DFT results

r²SCAN gives Mg30CdZnO32 (P4/mmm) a lattice contribution to the thermal conductivity at room temperature, maximized over direction (Boltzmann equation, r2SCAN functional) of 21.62 W/m·K.
r²SCAN gives Rb2PtO2 (Immm, no. 71) (temperature: 300) a lattice contribution to the thermal conductivity at room temperature, maximized over direction (Boltzmann equation, r2SCAN functional) of 14.32 W/m·K, an average LTC at room temperature excluding isotope scattering, from r2SCAN Boltzmann transport calculations of 6.00 W/m·K, a four-phonon (4ph) share of scattering among the phonons responsible for heat transport at room temperature from the Peierls–Boltzmann equation in r2SCAN of 19.0 %, a mean free path above which phonons carry half of the heat at room temperature (Boltzmann transport, r²SCAN) of 10.2 nm, a lattice thermal conductivity along the a axis at room temperature from the Boltzmann transport equation with r2SCAN of 14.32 W/m·K and a κ_lat,b (300 K, BTE, r2SCAN) of 2.15 W/m·K.
r²SCAN gives Bi2Al4O9 (Pbam, no. 55) a lattice contribution to the thermal conductivity at room temperature, maximized over direction (Boltzmann equation, r2SCAN functional) of 9.48 W/m·K and a r2SCAN gain in phonon thermal conductivity at room temperature with all elements monoisotopic of 0.4 %.
r²SCAN predicts that K2Ba2O3 (C2/m, no. 12) has a lattice contribution to the thermal conductivity at room temperature, maximized over direction (Boltzmann equation, r2SCAN functional) of 2.59 W/m·K.
r²SCAN gives Mg5SeS4 (I4/mmm, no. 139) a lattice contribution to the thermal conductivity at room temperature, maximized over direction (Boltzmann equation, r2SCAN functional) of 8.36 W/m·K.
r²SCAN predicts that matlockite-type SrClF has a lattice contribution to the thermal conductivity at room temperature, maximized over direction (Boltzmann equation, r2SCAN functional) of 3.87 W/m·K.
r²SCAN predicts that sanmartinite (ZnWO4) has a lattice contribution to the thermal conductivity at room temperature, maximized over direction (Boltzmann equation, r2SCAN functional) of 6.43 W/m·K.
r²SCAN gives Cu2CdSiTe2Se2 (C2, no. 5) (temperature: 300) a lattice contribution to the thermal conductivity at room temperature, maximized over direction (Boltzmann equation, r2SCAN functional) of 3.63 W/m·K, an average LTC at room temperature excluding isotope scattering, from r2SCAN Boltzmann transport calculations of 3.48 W/m·K, a four-phonon (4ph) share of scattering among the phonons responsible for heat transport at room temperature from the Peierls–Boltzmann equation in r2SCAN of 14.5 %, a mean free path above which phonons carry half of the heat at room temperature (Boltzmann transport, r²SCAN) of 132.7 nm, a lattice thermal conductivity along the a axis at room temperature from the Boltzmann transport equation with r2SCAN of 3.24 W/m·K and a κ_lat,b (300 K, BTE, r2SCAN) of 3.56 W/m·K.
r2SCAN+rVV10 predicts that Zn2SnSe4 (I-42m, no. 121) has a lattice contribution to the thermal conductivity at room temperature, maximized over direction (Boltzmann equation, r2SCAN functional) of 7.16 W/m·K.
r²SCAN gives Sr2GeS4 (Ama2, no. 40) a lattice contribution to the thermal conductivity at room temperature, maximized over direction (Boltzmann equation, r2SCAN functional) of 0.60 W/m·K.
r²SCAN gives Al2TeS2 (Cc) (temperature: 300) a lattice contribution to the thermal conductivity at room temperature, maximized over direction (Boltzmann equation, r2SCAN functional) of 5.14 W/m·K, an average LTC at room temperature excluding isotope scattering, from r2SCAN Boltzmann transport calculations of 3.72 W/m·K, a four-phonon (4ph) share of scattering among the phonons responsible for heat transport at room temperature from the Peierls–Boltzmann equation in r2SCAN of 16.3 %, a mean free path above which phonons carry half of the heat at room temperature (Boltzmann transport, r²SCAN) of 27.6 nm, a lattice thermal conductivity along the a axis at room temperature from the Boltzmann transport equation with r2SCAN of 3.04 W/m·K and a κ_lat,b (300 K, BTE, r2SCAN) of 2.96 W/m·K.
r²SCAN gives RhAs2 (P21/c) a lattice contribution to the thermal conductivity at room temperature, maximized over direction (Boltzmann equation, r2SCAN functional) of 30.58 W/m·K.
r²SCAN predicts that fluorite CaF2 has a lattice contribution to the thermal conductivity at room temperature, maximized over direction (Boltzmann equation, r2SCAN functional) of 10.93 W/m·K and a r2SCAN gain in phonon thermal conductivity at room temperature with all elements monoisotopic of 0.6 %.
r²SCAN gives zinc-blende CdTe (F-43m) (temperature: 300) a lattice contribution to the thermal conductivity at room temperature, maximized over direction (Boltzmann equation, r2SCAN functional) of 6.14 W/m·K, an average LTC at room temperature excluding isotope scattering, from r2SCAN Boltzmann transport calculations of 6.27 W/m·K, a four-phonon (4ph) share of scattering among the phonons responsible for heat transport at room temperature from the Peierls–Boltzmann equation in r2SCAN of 29.7 %, a mean free path above which phonons carry half of the heat at room temperature (Boltzmann transport, r²SCAN) of 185.2 nm, a lattice thermal conductivity along the a axis at room temperature from the Boltzmann transport equation with r2SCAN of 6.14 W/m·K and a κ_lat,b (300 K, BTE, r2SCAN) of 6.14 W/m·K. Experiment gives it a thermal conductivity of 5.85 W/(m K) (sphalerite, 300 K).
r²SCAN gives Cu2GaAlS4 (I-4) a lattice contribution to the thermal conductivity at room temperature, maximized over direction (Boltzmann equation, r2SCAN functional) of 8.31 W/m·K.
r2SCAN+rVV10 predicts that La3CuSnSe7 (P63, no. 173) has a lattice contribution to the thermal conductivity at room temperature, maximized over direction (Boltzmann equation, r2SCAN functional) of 1.34 W/m·K.